(111) surface of copper, initially bare, with 6.1 iodine atoms added per square nanometer, recoil ejection of I from the surface, outermost I atom with 3 I-Cu bonds to the surface, 3.1 eV recoil along the outward surface normal, 0.66 nm² cell, 0 K, single trajectory; r2SCAN molecular dynamics (remark: may be off, as the trajectory didn't conserve energy well); I height change z(24.77 fs) − z(0): 0.52 angstrom; I height change z(53.92 fs) − z(0): 1.05 angstrom; I height change z(88.52 fs) − z(0): 1.57 angstrom; I height change z(124.4 fs) − z(0): 2.02 angstrom; I height change z(178.2 fs) − z(0): 2.55 angstrom; I height change z(237.99 fs) − z(0): 3.02 angstrom